{"compound": "YTi4N6", "space_group": "Cmcm", "method": "r2SCAN", "nearest neighbours (Ti–N) [Å]": 1.90, "nearest neighbours (Y–N) [Å]": 2.31}